PbHgSeTe (space group No. 186), isolated sheet, 2L
functional: PBE+D3(BJ)
nearest-neighbor distance averaged over all atoms: 2.812 Å
thickness excluding van der Waals radii: 13.81 Å
average interlayer spacing: 8.439 Å

ordered Hf1.5Ti0.5CN (space group No. 99)
functional: PBE+rVV10L
mean density of states in a window of roughly ±0.4 eV centred on E_F: 0.238 states/eV per atom

orthorhombic MgSiN2 (space group Pna21), (010) surface, 9.7 Å film
functional: DFT (PBE)
E_vac − E_CBM: 2.6 eV

MnSbSe2I (space group No. 12)
functional: DFT (r2SCAN)
theoretical largest eigenvalue gap in the neighborhood of the Fermi level: 0.947 eV
theoretical highest occupied to lowest unoccupied eigenvalue gap: 0.947 eV